DFT results

C50H60N4S2 (space group P-1) | rVV10 (remark: doubtful: the cell isn't fully relaxed; without LO-TO splitting) | top optical phonon 3116 cm⁻¹
Cr2Hf3C2N3 (space group R3m) | MACE-MPA-0 (machine-learned potential) (remark: without LO-TO splitting) | top optical phonon 576 cm⁻¹